DFT results

Task: estimate the transition-state theory on rev-vdW-DF2//r2SCAN+rVV10 result for the reaction [C2H3O2]* + HfCpCl3 → Cl* + [C2H3O2]Hf(C5H5)Cl2 (HfCpCl3 = trichloro(cyclopentadienyl)hafnium) at a full inhibitor layer of acetic acid (bound by AcOH + NH2* → C2H3O2* + NH3; 4.3 per nm²), less one molecule per cell, on amorphous Si3N4 with 4.3 NH2 and 4.3 NH per nm² (1.16 nm² cell, gas at 10 Pa) (remark: not checked against measurements; its edge-sharing tetrahedra may be unusually reactive; one patch of a glass that a learned potential made; the slab has a lower form; with estimated vibrations).
Answer: lg(k/s⁻¹) for the reaction starting from the adsorbed state, 250 °C -5.7

Q: What does r2SCAN+rVV10 give for the reaction Si-H* + PH2(tBu) → Si-PH(tBu)* + H2 (PH2(tBu) = (tert-butyl)phosphine) on Si(100)-(2×1), with one H on each dimer atom (1.18 nm² cell)?
A: The H-H separation at the saddle point (bond formed in the reaction) is 1.30 Å, the P–Si separation at the saddle point for the bond that forms is 2.31 Å, the Si–H separation at the saddle point for the bond that breaks is 1.87 Å, the P–H separation at the saddle point for the bond that breaks is 1.51 Å and the lower limit on the imaginary-mode wavenumber at the TS is 1228 cm⁻¹.

Q: What does HSE06 on r2SCAN geometries give for the γ-line for a rigid shift of 1/6[11-2] on the (111) plane of cadmium sulfide [F-43m] (twinning GSFE path, glide set, starting from a crystal with an intrinsic stacking fault on the adjacent plane) (remark: not checked against measurements)?
A: The unstable stacking-fault energy with the perfect crystal as zero, atoms relaxed only normal to the slip plane is 587 mJ/m² and the generalised planar fault energy at full slip, measured from the fault-free crystal, with relaxation restricted to the normal direction is -9.8 mJ/m².

Task: estimate the r2SCAN+rVV10//rev-vdW-DF2 result for the reaction Rh(CH2CHCH2)3(g) + 51/4 O2(g) → Rh(s) + 9 CO2(g) + 15/2 H2O(g) (remark: this method missed its lab check, putting depositions too far uphill).
Answer: ΔE_rxn (electronic) -53.91 eV, reaction free energy ΔG(T = 200 °C, p_i = 1 bar for each gas) -55.12 eV, reaction free energy ΔG(T = 300 °C, p_i = 1 bar for each gas) -55.45 eV and reaction free energy ΔG(T = 400 °C, p_i = 1 bar for each gas) -55.78 eV

Task: estimate the ωB97M-V//ωB97X-D3(BJ) result for the gas-phase ion-pair formation e⁻ + Mo(EtCp)(CO)2 → Mo(CO)2⁺ + EtCp⁻ + e⁻ (remark: not checked against measurements; far from the other functionals).
Answer: thermochemical onset at 0 K 9.45 eV

Task: estimate the DFT-r2SCAN result for an O atom (bonded to 1 In, 1 Ga and 1 Zn; 2.50 Å from the defect) at an O vacancy holding one H (charge -1; as H on metal; the missing O was bonded to 1 In, 1 Ga and 2 Zn; nearest metals Ga at 1.5 Å, Zn at 1.9 Å, Zn at 2.6 Å, In at 2.7 Å and Ga at 3.6 Å) in amorphous In-Ga-Zn-O (In:Ga:Zn = 1:3:2) (remark: such values missed their lab check; a learned potential made the glass; it may ionize in a larger cell; metals trap two of the electrons, and in HSE06 such forms are almost never as stable as charge +1).
Answer: NQCC C_Q for ¹⁷O 4.49 MHz and asymmetry η_Q of the quadrupole coupling tensor 0.07

Q: What does DFT-HSE06 give for a near-interface C dangling bond (three C–Si back bonds) in Al2O3/4H-SiC(0001) after H addition (1.1 Å inside 4H-SiC from interface 2, Al2O3/4H-SiC on the (000-1) C face) (remark: one site in one model; a lower structure may be missing; this method missed its lab check)?
A: The passivation energy (negative if exothermic) relative to molecular H2, for E_F at the 4H-SiC mid-gap is -1.65 eV.

Q: What does r2SCAN molecular dynamics give for the recoil ejection of Cl from the surface of hydroxylated monoclinic HfO2(-111), with 2.3 terminal OH and 2.3 bridging OH per nm², then modified (OH replaced by Cl: 3.1 per nm²) (Cl bonded to 2 Hf atoms of the slab and 0.28 Å lower than the highest atom, initial velocity along the outward normal, 1.31 nm² supercell, T = 0 K) (remark: not checked against measurements; the fragment may still share charge with the slab where its flight was stopped)?
A: The min. recoil energy required for ejection is 6.55 eV and the recoil threshold energy normalised by the frozen-atom removal energy is 1.15.

Q: What does DFT-HSE06 give for interstitial O in a stack of monoclinic HfO2(010) between Mo(110) electrodes (3.4 Å inside the electrode from interface 1, 9.4×10¹³ per cm²) (remark: one site in one model; only its sign was checked against measurements)?
A: The electron barrier shift (positive for an increase in effective work function) is 0.01 eV.

Task: estimate the ωB97X-D3(BJ) result for gaseous Y(SH)2⁺ (singlet, cation of: bis(sulfanyl)yttrium).
Answer: net Hirshfeld charge on the Y atom 1.19 e and charge per SH group (Hirshfeld) -0.09 e

Task: estimate the DFT-HSE06 result for N on O's site in wurtzite ZnO [P63mc] (net spin 2 μB at charge +1 and 1 μB at charge 0) (remark: one charge is never the lowest (negative U); such values missed their lab check).
Answer: full width at half maximum of the emission band at 0 K for electron capture at charge +1 0.40 eV

Q: What does a collision-limit estimate on ωB97M-V//PBE0-D3(BJ) with Lindemann falloff give for the gas-phase reaction SiBr3I → SiBr3 + I (remark: not checked against measurements)?
A: The log10(k_max / s⁻¹) at 300 °C in 100 Pa N2, with k_max an upper bound on the rate constant is -9.9.

Q: What does rev-vdW-DF2 give for CH3Cl adsorbed on Al/Rh-terminated RhAl(110)?
A: The ΔZPE of adsorption is 0.02 eV, the total net Bader charge summed over the adsorbate atoms is 0.02 e, the adsorption-induced work function change at a coverage of one adsorbate per 1.01 nm² is -0.74 eV and the highest-frequency harmonic mode of the adsorbate is 3084 cm⁻¹.

Task: estimate the r2SCAN+rVV10 result for Sn-alloyed polar Pca2₁ HfO2 with Sn on 6.25% of cation sites (coherently strained (111) film, -2% biaxial, disorder represented by one Hf30Sn2O64 quasirandom cell, single ferroelectric domain, 1-axis long, 3-axis parallel to the fluorite-referenced polarization) (remark: not checked against measurements).
Answer: piezoelectric tensor component e33 -1.82 C/m², piezoelectric tensor component e31 -1.35 C/m², piezoelectric tensor component e32 -1.52 C/m², piezoelectric tensor component e15 -0.16 C/m² and piezoelectric tensor component e24 0.63 C/m²

Q: What does ωB97M-V//ωB97X-D3(BJ) give for gaseous W(CO)4(CNMe)⁻ (anion of: tetracarbonyl(methyl isocyanide)tungsten)?
A: The lowest-energy spin multiplicity is 2.

Q: What does DD-PBE0 on HSE06 geometries give for germanium incorporated on the nitrogen sublattice in wurtzite aluminum nitride (charge +1, spin 1, about Cs symmetry, nucleus: Al with 3 N at 1.84 to 1.87 Å and 1 Ge at 2.32 Å, 2.32 Å from the atom with the most spin, mean of 2 alike) (remark: the isotropic part lacks core polarization)?
A: The isotropic ²⁷Al HFCC is 31.5 MHz and the axial part b of the aluminum-27 hyperfine interaction (A∥ = A_iso + 2b) is 8.37 MHz.